DFT results

Q: What does r2SCAN give for K3Na2CuF9 (P21/m)?
A: The mean Bader charge (K) is 0.90 e, the mean Bader charge (Na) is 0.90 e, the mean Bader charge (Cu) is 1.76 e and the mean Bader charge (F) is -0.70 e.

Task: estimate the r2SCAN+U+rVV10 result for Fr2LiMoBr6 (Fm-3m).
Answer: mean Bader charge (Fr) 0.86 e, mean Bader charge (Li) 0.92 e, mean Bader charge (Mo) 1.57 e and mean Bader charge (Br) -0.70 e

Task: estimate the r2SCAN+rVV10 result for SrCaY2Te4 (P2/m).
Answer: mean Bader charge (Sr) 1.39 e, mean Bader charge (Ca) 1.42 e, mean Bader charge (Y) 1.70 e and mean Bader charge (Te) -1.55 e

Q: What does r2SCAN give for LaIn3 (P63/mmc)?
A: The mean Bader charge (La) is 1.26 e and the mean Bader charge (In) is -0.42 e.

Q: What does r2SCAN give for YZr2Sn (Cmcm)?
A: The mean Bader charge (Y) is 1.59 e, the mean Bader charge (Zr) is 0.27 e and the mean Bader charge (Sn) is -2.12 e.

Q: What does r2SCAN give for In(SeO3)F (P21/m)?
A: The mean Bader charge (In) is 2.15 e, the mean Bader charge (Se) is 2.11 e, the mean Bader charge (O) is -1.16 e and the mean Bader charge (F) is -0.78 e.

Task: estimate the r2SCAN result for Sc3IrAg2 (Cmmm).
Answer: mean Bader charge (Sc) 1.58 e, mean Bader charge (Ir) -2.20 e and mean Bader charge (Ag) -1.27 e

Task: estimate the r2SCAN result for YMg11Ag (C2/m).
Answer: mean Bader charge (Y) 1.36 e, mean Bader charge (Mg) 0.76 e and mean Bader charge (Ag) -5.28 e

Q: What does r2SCAN give for La3RuIn (P63/mmc)?
A: The mean Bader charge (La) is 1.04 e, the mean Bader charge (Ru) is -1.41 e and the mean Bader charge (In) is -1.70 e.

Q: What does r2SCAN give for Mg2RhSi2 (P4/mbm)?
A: The mean Bader charge (Mg) is 1.62 e, the mean Bader charge (Rh) is -1.38 e and the mean Bader charge (Si) is -0.93 e.

Q: What does r2SCAN give for YRhSi (P4/nmm)?
A: The mean Bader charge (Y) is 1.55 e, the mean Bader charge (Rh) is -1.03 e and the mean Bader charge (Si) is -0.52 e.

Task: estimate the r2SCAN+U result for Ba3CeMn2O9 (P-3m1).
Answer: mean Bader charge (Ba) 1.57 e, mean Bader charge (Ce) 2.30 e, mean Bader charge (Mn) 1.99 e and mean Bader charge (O) -1.22 e